Simulation summary

SnPtSe4 [Imma] by GW (G₀W₀@r²SCAN) -> theoretical bandgap 1.1 eV